Computed values

Compound, Symmetry, Functional, Mean Bader charge (Cs) [e], Mean Bader charge (Mn) [e], Mean Bader charge (Pu) [e], Mean Bader charge (F) [e]
PuMnCsF6, "P312, No. 149", r²SCAN+U, 0.94, 1.64, 2.30, -0.81